revPBE gives AlTaO4 (I41md) a calculated band gap of 2.74 eV.
DFT-PBE predicts that GeSiS$_{4}$ (I-4) (+2.4% [110] uniaxial strain) has a lattice constant c of 8.782 Å, a density of 2.567 g/cm³, a mean distance to the nearest neighbour of 2.168 Å, a shortest distance from S to its first shell of neighbours of 2.149 Å, a longest distance from S to its first shell of neighbours of 2.262 Å and a mean transverse strain of -0.519 %.
PET-MAD-S 1.6 (machine-learned potential) predicts that MoSiC$_{2}$ (P3m1) has a volume of 11.5 Å³/atom.
DFT-PBE gives Sn$_{2}$Ge$_{2}$SeTe$_{3}$ (Cm) (+0.75% [001] uniaxial strain) a volume of 29.7 Å³/atom.